Simulation summary

* TiVSn2S8 (space group P2/m): PBEsol+DMFT maximum long-time d-shell magnetic moment in the paramagnetic phase 0.892 μ_B, largest instantaneous d-electron local moment 1.871 μ_B, quasiparticle mass enhancement factor m*/mb 1.730